## Sc + Lu system (two neutral atoms in free space), lowest potential curve found, separated-atom asymptote set to zero
scalar-relativistic LDA results
remark: not checked against measurements
pair potential V(r) at r = 0.7 Å: 594.2 eV
pair potential V(r) at r = 0.8 Å: 349.6 eV
pair potential V(r) at r = 0.9 Å: 209.4 eV
pair potential V(r) at r = 1 Å: 128.7 eV
pair potential V(r) at r = 1.1 Å: 81.31 eV
pair potential V(r) at r = 1.2 Å: 51.63 eV

## Cr + Zr system (two neutral atoms in free space), lowest potential curve found, separated-atom asymptote set to zero
scalar-relativistic ωB97M-V results
remark: not checked against measurements
pair potential V(r) at r = 2 Å: -0.422 eV